Calculated properties

B7MoSc3 (Cmcm) | r2SCAN | ρλ figure of merit along the worst transport axis 67.3 ×10⁻¹⁶ Ω m²
PtSi2V2 (P4/mbm) | r2SCAN | ρλ figure of merit along the worst transport axis 203 ×10⁻¹⁶ Ω m²
MoPdTi4 (P4/mmm) | r2SCAN | ρλ figure of merit along the worst transport axis 19.8 ×10⁻¹⁶ Ω m²
BCaCo2Ga2 (P4/mmm) | r2SCAN | ρλ figure of merit along the worst transport axis 84.7 ×10⁻¹⁶ Ω m²
La5Se8Sr (I-4) | r2SCAN+rVV10 | ρλ figure of merit along the worst transport axis 47.8 ×10⁻¹⁶ Ω m²
Rh2MnAl (P4/mmm) | r2SCAN | ρλ figure of merit along the worst transport axis 16.4 ×10⁻¹⁶ Ω m²
ordered ScIn0.5Ga0.5 (P4/mmm) | r2SCAN | ρλ figure of merit along the worst transport axis 19.3 ×10⁻¹⁶ Ω m²
Y2Co2Ni15 (R-3m) | r2SCAN | ρλ figure of merit along the worst transport axis 15.8 ×10⁻¹⁶ Ω m² | current spin polarisation P 62 %
AgIn3La3Rh2 (P-62m) | r2SCAN | ρλ figure of merit along the worst transport axis 33.6 ×10⁻¹⁶ Ω m²
Ca2CoSi (Fmm2) | r2SCAN+rVV10 | ρλ figure of merit along the worst transport axis 78.8 ×10⁻¹⁶ Ω m²
MnPd2Sc (P4/mmm) | r2SCAN | ρλ figure of merit along the worst transport axis 16.3 ×10⁻¹⁶ Ω m²
BaFSb (P21/m) | r2SCAN+rVV10 | ρλ figure of merit along the worst transport axis 636 ×10⁻¹⁶ Ω m²
Hf3P8Zr4 (C2/m) | r2SCAN | ρλ figure of merit along the worst transport axis 15.2 ×10⁻¹⁶ Ω m²
SeY3 (R-3m) | r2SCAN+rVV10 | ρλ figure of merit along the worst transport axis 61.6 ×10⁻¹⁶ Ω m²
La2YNi2 (P4/mbm) | r2SCAN | ρλ figure of merit along the worst transport axis 21.8 ×10⁻¹⁶ Ω m²
HfTa5 (Cmmm) | r2SCAN | ρλ figure of merit along the worst transport axis 8.30 ×10⁻¹⁶ Ω m²
Ga2Ru3Ti (P4/mmm) | r2SCAN | ρλ figure of merit along the worst transport axis 10.2 ×10⁻¹⁶ Ω m²
Cu5FePt6 (Immm) | r2SCAN | ρλ figure of merit along the worst transport axis 11.8 ×10⁻¹⁶ Ω m² | current spin polarisation P 39 %
CuGa2LaPd2 (Cmmm) | r2SCAN | ρλ figure of merit along the worst transport axis 16.9 ×10⁻¹⁶ Ω m²
Pd2PtAg (R-3m) | r2SCAN | ρλ figure of merit along the worst transport axis 13.5 ×10⁻¹⁶ Ω m² | current spin polarisation P 9 %
Ir4La2Sn3Zn (P-4m2) | r2SCAN | ρλ figure of merit along the worst transport axis 23.1 ×10⁻¹⁶ Ω m²
AcAl2ScZn2 (P-3m1) | r2SCAN | ρλ figure of merit along the worst transport axis 45.1 ×10⁻¹⁶ Ω m² | current spin polarisation P -11 %
Ti4N3 (I4/mmm) | r2SCAN | ρλ figure of merit along the worst transport axis 16.7 ×10⁻¹⁶ Ω m²
Li2MgS4Sb (Imma) | r2SCAN | ρλ figure of merit along the worst transport axis 37.5 ×10⁻¹⁶ Ω m²